First-principles data

Q: What does B3LYP-D4/C-PCM with no outer waters give for aqueous [Co(C6H5O3)(H2O)4]⁺ (octahedral, quartet, ligand bound by 1 carbonyl O and 1 phenolic O; ligand, in any protonation state: maltolate)?
A: The bond length from Co to the ligand's phenolic O is 2.020 Å, the bond length from Co to the ligand's carbonyl O is 2.094 Å, the shortest Co–O_w bond distance is 2.137 Å and the longest Co–OH2 bond length is 2.178 Å.